Task: estimate the r2SCAN result for a Ga atom (bonded to 4 O; 2.61 Å from the defect) at interstitial H (charge +1; as a hydroxyl; nearest metals Zn at 2.3 Å, Ga at 2.6 Å, In at 2.6 Å, In at 2.7 Å and Ga at 2.9 Å) in amorphous InGaZnO_x (In/Ga/Zn molar ratio 2/3/1) (remark: such values missed their lab check; a learned potential made the glass).
Answer: C_Q (e²qQ/h) of ⁷¹Ga 15.1 MHz and EFG asymmetry parameter η 0.70

Q: What does ωB97M-V/SMD//B3LYP-D4 with no outer waters give for the monocation [Cu(C₆H₅N₃)₂(H₂O)]⁺ in water solution (T-shaped, singlet, ligand bound by 2 ring N, protonated at ring N ×2; ligand, in any protonation state: benzotriazole)?
A: The Cu–N(ring) Wiberg bond index is 0.25 and the WBI for the Cu–O_water bond is 0.05.

Q: What does rev-vdW-DF2 on r²SCAN+rVV10 geometries give for one N2 molecule in non-crystalline SiOₓ of composition x = 1.5 (Si₄₄O₆₆ cell) (at one cell's bottleneck, in a ring of 7 Si and 7 O atoms, centred 2.27 Å from the nearest atom of the undisturbed glass, closest contact N to O 2.54 Å) (remark: not checked against measurements; the glass is a bond-switching model; a lower site may be missing; the top is approximate, as no saddle converged)?
A: The E_TS − E_min for diffusion (TS: highest point of the easiest path through the glass, min: lowest-energy site) is 1.27 eV.

Q: What does r²SCAN with a full core hole give for an O atom (of a hydroxyl; neighbours Zn at 2.14 Å (which has 5 O), In at 2.17 Å (6 O), In at 2.22 Å (6 O); H at 0.980 Å; 0.98 Å from the defect) at interstitial H (charge +1; as a hydroxyl; nearest metals In at 2.6 Å, In at 2.6 Å, Zn at 2.7 Å, Zn at 2.8 Å and Zn at 3.0 Å) in amorphous InZnO_x (In/Zn = 2/1) (spectrum broadened by 1 eV, photon energies calibrated using the experimental ZnO peak) (remark: such values missed their lab check; a learned potential made the glass; includes a lasting rearrangement of the glass)?
A: The leading-edge position of the O K-edge XAS at σ_abs = 0.25 Mb is 533.65 eV, the E_centroid (O K-edge XAS, 528–548 eV) is 539.24 eV, the photon energy of the 1st of 2 absorption maxima at the oxygen K edge is 536.4 eV and the energy of the 2nd of 2 maxima in the oxygen K-edge X-ray absorption spectrum is 541.4 eV.

Task: estimate the HSE06 result for a Nb-for-Hf substitution neighboring N in an interstitial position in monoclinic HfO₂ (charge -1, spin 1/2, about C1 symmetry, nucleus: Nb with 7 O at 2.00 to 2.33 Å and 1 N at 2.10 Å, part of the defect and with the most spin) (remark: transition-metal guests' couplings missed their lab check; this charge is never the stable one; much of the isotropic part may be the PAW potential's error; the PAW potential put a test molecule's isotropic part far off; the orbital term is left out, and may be large).
Answer: principal component of A(⁹³Nb) with the smallest absolute value -89.9 MHz, intermediate-magnitude ⁹³Nb A-tensor eigenvalue -256 MHz, largest-magnitude ⁹³Nb A-tensor eigenvalue -446 MHz and core-polarisation (CP) term in the isotropic HFCC of niobium-93 -49.1 MHz

Task: estimate the RPBE//rev-vdW-DF2 result for the reaction Ru(EtCp)(dmpd)* → Ru(CH3C(CH2)CHC(CH2)CH2)(EtCp)* + H* on Ru(10-15) precovered with 5.9 NH per nm² (1.69 nm² cell, dmpd: 2,4-dimethylpentadienyl) (remark: the layer rearranges into a higher form than its reference, and a lower one may exist; the barrier may be far too high, as the path may not begin at the reactant's lowest pose; the search may have missed a lower arrangement of the layer; the reactant is unbound in this method, so this means little).
Answer: activation energy from the adsorbed reactant 2.02 eV

Task: estimate the r²SCAN+rVV10 result for a C atom (in CH3O; bonded to 3 H and O) of the adsorbed product of the step OH* + MeOH → OMe* + H2O on hydroxylated β-Ga₂O₃(010) surface with 5.8 terminal and 5.8 bridging OH groups per nm² (coverage 0.73 × 10¹⁴ cm⁻²) (remark: the product may have lower forms).
Answer: C-H bond length (min) 1.09 Å, longest C–H bond length 1.10 Å, r(C-O) 1.42 Å and height above the topmost non-hydrogen atom of the adsorbate-free surface 0.7 Å

Q: What does PBEsol give for interstitial Ti in BN [F-43m] (neutral) (remark: from a small supercell, whose images affect the defect strongly)?
A: The titanium–nitrogen separation for the 4th to 6th closest neighbouring nitrogen atoms is 2.04 Å and the Ti–N stretching force constant for the 4th to 6th nearest N atoms is 12.7 eV/Å².

Task: estimate the ωB97M-V/SMD//B3LYP-D4 result for Si-N bond breaking in silicon nitride (modeled by the cluster Si(NHSiH₃)(NH₂)₂-NHSiH₃) by an aqueous F⁻/NH₄⁺ etchant (associative route in 1 M pre-associated etchant with 3 extra explicit solvent waters) (remark: this method missed its lab check).
Answer: electronic energy of the reactant complex relative to the isolated reactants -43.2 kJ/mol, ΔE‡_el (separated reactants → TS1, Si-F bond formation) -23.7 kJ/mol, first-intermediate (adduct) electronic energy relative to the free reactants -39.3 kJ/mol, electronic energy of the second transition state (hydrogen transfer) with respect to the isolated reactants -21.3 kJ/mol, E_elec rel. to isolated reactants (2nd intermediate, adduct) -46.6 kJ/mol and relative electronic energy of TS3 (Si-N scission, separated reactants set to zero) -29.8 kJ/mol

Q: What does HSE06 give for a Mg-for-In substitution neighboring a Mg-for-In substitution in c-In₂O₃ (charge -1, spin 1/2, on the In site with 6 O at a mean 2.18 Å and the In site with 6 O at a mean 2.19 Å, about C1 symmetry, nucleus: O with 2 Mg at 2.10 to 2.26 Å and 1 In at 2.27 Å, with the most spin) (remark: this charge is never the stable one)?
A: The ¹⁷O HFC principal value A_ii (lowest in magnitude) is 73.5 MHz, the intermediate-magnitude principal value of the ¹⁷O hyperfine tensor is 76.6 MHz, the largest-magnitude principal value of the ¹⁷O hyperfine tensor is -286 MHz and the core-polarization contribution to the ¹⁷O isotropic hyperfine coupling constant is 103 MHz.

Task: estimate the r2SCAN result for a N-for-O substitution neighboring a missing La atom in A-La₂O₃ (charge +4, at a 4-fold site of O, C1 symmetry, atom: the defect's N, with 3 O and 2 La as neighbours).
Answer: largest principal self-force constant with all other atoms frozen 79.1 eV/Å², on-site force constant along the intermediate principal axis (all other atoms fixed) 66.2 eV/Å² and on-site IFC (softest axis, other atoms fixed) 25.4 eV/Å²

Task: estimate the PW6B95-D3(BJ)//ωB97X-D3(BJ) result for the complex between the products InH₂F and HF of the gas-phase InHF₂ + H₂ protolysis (spin-zero state) (remark: not checked against measurements).
Answer: 298 K enthalpy referenced to the isolated reactants -16.5 kJ/mol

Task: estimate the r²SCAN+rVV10//rev-vdW-DF2 result for the reaction IrF₂* + H* → IrF* + HF* on the Ir(100) surface (remark: the same calculation in rev-vdW-DF2 missed its lab check).
Answer: barrier height from the separately adsorbed reactants 0.58 eV

Task: estimate the r²SCAN+rVV10//rev-vdW-DF2 result for the reaction Rh(C2H4)2(Cp)* → Rh(C2H4)2* + (Cp)* on Rh(211) precovered with 11.2 H per nm² (cell cross-section 1.78 nm^2) (remark: the same calculation in rev-vdW-DF2 missed its lab check on clean surfaces' barriers; no saddle, as the path falls straight to the products; the slab's lower magnetic state isn't used).
Answer: apparent activation energy along the proposed path, relative to the reactant in the gas phase -2.76 eV

Task: estimate the PBE0-D3(BJ)/SMD//B3LYP-D4 result for the aqueous oxidation of the Si-Si bond of Si(OH)3-SiH2CH3 (a cluster model of carbon-doped silicon) by peracetic acid (extra explicit H2O: 3, etchant: 1 mol/L, reaction type: multistep oxidation) (remark: this method missed its lab check).
Answer: Gibbs free energy of the reactant complex relative to the separated reactants at 25 °C 18.7 kJ/mol, G(TS1) − G(separated reactants) for Si–O bond formation with H transfer at 25 °C 72.4 kJ/mol, G_rel of the 1st intermediate (adduct, T = 25 °C, referenced to separated reactants) 61.6 kJ/mol, ΔG of the second intermediate vs. separated reactants (adduct, 25 °C) 46.3 kJ/mol, Gibbs free energy of TS3 relative to separated reactants, Si-O formation with Si-Si and O-O cleavage and H transfer, at 25 °C 61.2 kJ/mol and ΔG(separated reactants → product complex) at 25 °C -531.1 kJ/mol

Task: estimate the PBEsol on HSE06 geometries result for a Ge-for-Zr substitution neighboring a N-for-O substitution in monoclinic ZrO₂ [P2₁/c] (charge 0, spin 1/2, on the O site with 3 Zr at a mean 2.09 Å, about C1 symmetry, nucleus: Ge with 5 O at 1.86 to 2.07 Å and 1 N at 1.93 Å, part of the defect, 1.93 Å from the atom with the most spin) (remark: this charge is never the stable one; the isotropic part lacks core polarization).
Answer: a_iso(⁷³Ge) 23.0 MHz and ⁷³Ge axial hyperfine parameter b (defined by A∥ = a + 2b) 0.36 MHz